DFT results

α-cristobalite SiO2(101) with 4.9 Q³ silanols/nm², Sb atom (in C2H6OSSb; bonded to O and S, and to O of the surface) of the adsorbed product of the step O-Sb(OEt)2* + H2S → O-Sb(OEt)(SH)* + EtOH (earlier: Sb(OEt)3 binds at O-H and loses OEt as EtOH), 0.61 nm⁻² coverage by HSE06 ΔSCF on r2SCAN+rVV10 geometries (remark: not checked against measurements; the product may have lower forms; less sure, as electrons probably drifted into a level that the hole pulls down) -> core-level Sb 3d5/2 binding-energy shift (relative to Sb bonded to 3 O in gaseous Sb(OEt)3) 0.31 eV